Simulation summary

a-In-Zn-O (cation ratio In:Zn = 1:1), O atom (bonded to 3 In and 1 Zn; 3.10 Å from the defect) at an O vacancy (charge +2; the missing O was bonded to 2 In and 2 Zn; nearest metals Zn at 2.4 Å, In at 2.5 Å, Zn at 2.7 Å, In at 2.8 Å and Zn at 2.9 Å) by DFT-r2SCAN (remark: not checked against measurements; a learned potential made the glass; without the cell's charged background, about 0.2 eV higher per unit of positive charge; with the core hole its sign may differ) => initial-state O 1s binding-energy shift (relative to its element's mean in the defect-free film) 0.20 eV, initial-state O 1s binding-energy shift (relative to the same atom without the defect) 0.13 eV
a-In-Ga-O (cation ratio In:Ga = 2:1), O atom (bonded to 3 In and 1 Ga; 3.99 Å from the defect) at an O vacancy (charge 0; the missing O was bonded to 4 In; nearest metals In at 1.6 Å, In at 2.2 Å, In at 2.2 Å, In at 2.6 Å and In at 3.6 Å) by DFT-r2SCAN (remark: not checked against measurements; a learned potential made the glass; with the core hole its sign may differ) => initial-state O 1s binding-energy shift (relative to its element's mean in the defect-free film) 0.37 eV, initial-state O 1s binding-energy shift (relative to the same atom without the defect) -0.02 eV
a-Ga-Zn-O (cation ratio Ga:Zn = 2:1), O atom (bonded to 2 Ga and 1 Zn; 3.73 Å from the defect) at an O vacancy (charge 0; the missing O was bonded to 3 Ga; nearest metals Ga at 1.6 Å, Ga at 1.7 Å, Zn at 3.4 Å, Zn at 3.4 Å and Ga at 3.5 Å) by DFT-r2SCAN (remark: not checked against measurements; a learned potential made the glass; includes a lasting rearrangement of the glass; with the core hole its sign may differ) => initial-state O 1s binding-energy shift (relative to its element's mean in the defect-free film) -0.43 eV, initial-state O 1s binding-energy shift (relative to the same atom without the defect) 0.02 eV
amorphous InGaZnO_x (In/Ga/Zn molar ratio 1/3/2), O atom (bonded to 1 In, 1 Ga and 1 Zn; 2.81 Å from the defect) at an O vacancy (charge 0; the missing O was bonded to 2 In and 2 Zn; nearest metals Zn at 1.4 Å, In at 1.8 Å, Zn at 2.3 Å, In at 3.1 Å and Zn at 3.2 Å) by DFT-r2SCAN (remark: not checked against measurements; a learned potential made the glass; with the core hole its sign may differ) => initial-state O 1s binding-energy shift (relative to its element's mean in the defect-free film) -0.09 eV, initial-state O 1s binding-energy shift (relative to the same atom without the defect) -0.10 eV